First-principles data

## CuInP2S6-type monolayer of AgBiP2Se6 in its polar form, the polar form is taken with its dipole pointing up, in an applied vertical field D/ε0, positive upward, atoms held fixed, steps are vacuum above minus below, without the applied field's own drop
LDA results
remark: not checked against measurements
electrostatic potential step at D/ε_0 = 2 V/nm: 1319.0 mV

## CuInP2S6-type monolayer of CuGaP2Se6 in its polar form, the polar form is taken with its dipole pointing up, in an applied vertical field D/ε0, positive upward, atoms held fixed, steps are vacuum above minus below, without the applied field's own drop
r2SCAN+rVV10 results
remark: not checked against measurements
electrostatic potential step at D/ε_0 = 2 V/nm: 1447.8 mV